Simulation summary

With DFT-PBEsol, we obtain for the (0 1 0) surface of orthorhombic InS in Pnnm, no. 58 (5.3 Å film) an average nearest-neighbor distance of 2.636 Å, a vertical distance between the film's topmost and bottommost nuclei of 2.849 Å and a smallest interatomic separation of 2.636 Å. With PBE+D3(BJ), we obtain for a 2D slab of monoclinic VSn₂S₃Se₃ in Cm, no. 8 (2 layers) an average nearest-neighbor distance of 2.496 Å, a thickness between the outermost atoms of 9.012 Å and a mean interlayer d-spacing of 5.833 Å. Calculations on a 2D slab of rhombohedral GeBiSbTe₄ in R3m, no. 160 (2 layers) with r2SCAN+rVV10 yield an average nearest-neighbor distance of 2.983 Å, a thickness between the outermost atoms of 25.34 Å and a mean interlayer d-spacing of 14.20 Å. Calculations on the (110) surface of TiTaAl2 in Pmmm (6.9 Å film) with DFT-PBEsol yield an average nearest-neighbor distance of 2.735 Å, a vertical distance between the film's topmost and bottommost nuclei of 4.841 Å and a smallest interatomic separation of 2.672 Å. Calculations on the (1 1 1) surface of fluorite-type CoSi₂ (9.2 Å film) with DFT-PBEsol yield an average nearest-neighbor distance of 2.285 Å, a vertical distance between the film's topmost and bottommost nuclei of 7.508 Å and a smallest interatomic separation of 2.266 Å. Calculations on a sheet of InGaSeTe in R3m (2 layers) with PBE+D3(BJ) yield an average nearest-neighbor distance of 2.638 Å, a thickness between the outermost atoms of 13.54 Å and a mean interlayer d-spacing of 8.306 Å. Calculations on the (0001) surface of hexagonal close-packed Pd (9.1 Å film) with DFT-PBEsol yield an average nearest-neighbor distance of 2.725 Å, a vertical distance between the film's topmost and bottommost nuclei of 6.816 Å and a smallest interatomic separation of 2.725 Å. Calculations on the (1 0 0) surface of rutile VO₂ in P4₂/mnm, no. 136 (9.1 Å film) with DFT (LDA) yield an average nearest-neighbor distance of 1.821 Å, a vertical distance between the film's topmost and bottommost nuclei of 8.739 Å and a smallest interatomic separation of 1.741 Å.